Simulation summary

pristine Cu(111), reaction Ru(tmm)(CO)3 → Ru(tmm)(CO)2* + CO* (Ru(tmm)(CO)3 = tricarbonyl(trimethylenemethane)ruthenium) at a full inhibitor layer of diethyl sulfide (bound by Et2S → C4H9S* + ½ H2; 2.7 per nm²), less one molecule per cell,, A = 1.48 nm², P = 10 Pa by transition-state theory on rev-vdW-DF2//r²SCAN+rVV10 (remark: not checked against measurements; the inhibitors move aside, over an unknown barrier; with estimated vibrations) → activation energy for reaction out of the adsorbed state from the Arrhenius equation at 250 °C 0.44 eV, log10 of the rate constant from the adsorbed state in s⁻¹ at 250 °C 8.8, base-10 logarithm of the reverse rate coefficient in s⁻¹ at 250 °C 6.3, base-10 logarithm of the per-site forward rate in s⁻¹ at 250 °C, assuming no reverse reaction -2.1
bare Ru(0001), reaction Ru(dmbd)(CO)3 → Ru(dmbd)(CO)2* + CO* (Ru(dmbd)(CO)3 = tricarbonyl(2,3-dimethylbutadiene)ruthenium) at a full inhibitor layer of (dimethylamino)trimethylsilane (bound by SiMe3(NMe2) → SiC5H14N* + ½ H2; 1.9 per nm²), less one molecule per cell,, 1.57 nm² cell, gas at 10 Pa by transition-state theory on rev-vdW-DF2//r²SCAN+rVV10 (remark: not checked against measurements; from a constrained structure, not a true saddle; with estimated vibrations) → activation energy for reaction out of the adsorbed state from the Arrhenius equation at 250 °C 0.16 eV, log10 of the rate constant from the adsorbed state in s⁻¹ at 250 °C 11.6, base-10 logarithm of the reverse rate coefficient in s⁻¹ at 250 °C 8.5, base-10 logarithm of the per-site forward rate in s⁻¹ at 250 °C, assuming no reverse reaction 4.1
amorphous SiO2 with 4.1×10¹⁴ OH/cm², reaction O-H* + Ru(dmbd)(CO)3 → O-Ru(CO)3(dmbd·H)* (Ru(dmbd)(CO)3 = tricarbonyl(2,3-dimethylbutadiene)ruthenium) at a full inhibitor layer of acetic acid (bound by AcOH + OH* → C2H3O2* + H2O; 3.4 per nm²), less one molecule per cell,, A = 1.45 nm², P = 10 Pa by transition-state theory on rev-vdW-DF2//r²SCAN+rVV10 (remark: not checked against measurements; one patch of a glass that a learned potential made; the slab has a lower form; with estimated vibrations) → activation energy for reaction out of the adsorbed state from the Arrhenius equation at 250 °C 1.25 eV, log10 of the rate constant from the adsorbed state in s⁻¹ at 250 °C 0.6, base-10 logarithm of the reverse rate coefficient in s⁻¹ at 250 °C 3.9, base-10 logarithm of the per-site forward rate in s⁻¹ at 250 °C, assuming no reverse reaction -8.5
β-Si3N4(0001) with 6.0 OH and 6.0 NH per nm², reaction Ru(chd)(CO)3 → Ru(chd)(CO)2* + CO (Ru(chd)(CO)3 = tricarbonyl(1,3-cyclohexadiene)ruthenium), 1.50 nm² cell, gas at 10 Pa by transition-state theory on ωB97M-V//r²SCAN+rVV10 (remark: r2SCAN+rVV10 missed its lab check on sticking probabilities; the slab has a lower form) → activation energy for reaction out of the adsorbed state from the Arrhenius equation at 250 °C 1.43 eV, log10 of the rate constant from the adsorbed state in s⁻¹ at 250 °C -0.6, base-10 logarithm of the reverse rate coefficient in s⁻¹ at 250 °C 9.1, log10 of the reactive sticking probability at 250 °C -12.7
pristine W(110), reaction HfCl4 → HfCl3* + Cl* at a full inhibitor layer of 3-hexyne (bound by hexyne → C6H9* + ½ H2; 3.4 per nm²), A = 1.48 nm², P = 10 Pa by transition-state theory on optB88-vdW//r²SCAN+rVV10 (remark: not checked against measurements; the top may be a constrained point on the way into the layer; with estimated vibrations) → activation energy for reaction out of the adsorbed state from the Arrhenius equation at 250 °C 1.67 eV, log10 of the rate constant from the adsorbed state in s⁻¹ at 250 °C -4.9, base-10 logarithm of the reverse rate coefficient in s⁻¹ at 250 °C 9.8, base-10 logarithm of the per-site forward rate in s⁻¹ at 250 °C, assuming no reverse reaction -12.7
amorphous Al2O3 with 7.2×10¹⁴ OH/cm², reaction [C4H9O3P]H* + MoOCl4 → [C4H9O3P]MoOCl3* + HCl at a full inhibitor layer of butylphosphonic acid (bound by BuPO3H2 + OH* → PC4H10O3* + H2O; 5.4 per nm²), less one molecule per cell,, A = 1.11 nm², P = 10 Pa by transition-state theory on HSE06-D3(BJ)//r²SCAN+rVV10 (remark: not checked against measurements; one patch of a glass that a learned potential made; the reference layer relaxed to a lower form; the slab has a lower form; with estimated vibrations) → activation energy for reaction out of the adsorbed state from the Arrhenius equation at 400 °C 1.23 eV, log10 of the rate constant from the adsorbed state in s⁻¹ at 400 °C 2.8, log10 of the reactive sticking probability at 400 °C -7.2
amorphous HfO2 with 6.7×10¹⁴ OH/cm², reaction O-H* + Hf(NMe2)4 → O-Hf(NMe2)3* + HNMe2 (Hf(NMe2)4 = tetrakis(dimethylamido)hafnium) at a full inhibitor layer of methanesulfonic acid (bound by MeSO3H + OH* → CH3SO3* + H2O; 4.2 per nm²), less one molecule per cell,, A = 1.19 nm², P = 10 Pa by transition-state theory on HSE06-D3(BJ)//r²SCAN+rVV10 (remark: not checked against measurements; an unconfirmed saddle; one patch of a glass that a learned potential made; the reference layer relaxed to a lower form; with estimated vibrations) → activation energy for reaction out of the adsorbed state from the Arrhenius equation at 250 °C 0.57 eV, log10 of the rate constant from the adsorbed state in s⁻¹ at 250 °C 2.4, base-10 logarithm of the reverse rate coefficient in s⁻¹ at 250 °C 12.9, log10 of the reactive sticking probability at 250 °C -7.9
pristine TiN(100), reaction MoCl5 → MoCl4* + Cl* at a full inhibitor layer of butyltrihydroxysilane (bound by Si(nBu)(OH)3 → SiC4H11O3* + ½ H2; 5.6 per nm²), A = 1.78 nm², P = 10 Pa by transition-state theory on r²SCAN+rVV10 (remark: not checked against measurements; a surface atom is drawn up, over an unknown barrier; from a constrained structure, not a true saddle; the adsorbed precursor is ionized, so this holds only at about one per cell; with estimated vibrations) → activation energy for reaction out of the adsorbed state from the Arrhenius equation at 400 °C 4.94 eV, log10 of the forward prefactor in s⁻¹ at 400 °C, with the adsorbed state as the initial state 10.8, log10 of the rate constant from the adsorbed state in s⁻¹ at 400 °C -26.2